r²SCAN gives one added water molecule (whole or as two hydroxyls) in amorphous In-Ga-Zn oxide (In:Ga:Zn = 1:1:2) (remark: a learned potential made the glass; not checked against measurements, and a related check on crystals missed) a standard deviation over sites neighboring voids of the energy change on splitting the molecule into two hydroxyls of 0.27 eV.